{"formula": "Ni2MgP", "sg": "Pnma", "xc": "DFT-r2SCAN", "absorption of a small sphere in water (400 to 700 nm) [μm²/μm³]": 18, "absorption of a small sphere in water (700 to 1350 nm) [μm²/μm³]": 5.8}